DFT results

TaNbC2 in P-6 by DFT-PBEsol → volume 11.9 A^3/atom